Computed values

CsLiO (P4/nmm) | TPSS (remark: doubtful: it relaxed to a cell whose proportions differ from the given one's by over 8%) | theoretical energy gap 0.94 eV